According to HSE06, IrSF (space group No. 160) has a calculated VBM–CBM gap of 2.3 eV.

At the HSE06 level, FrNi(CO3)2 (space group No. 148) shows a calculated VBM–CBM gap of 0.0 eV.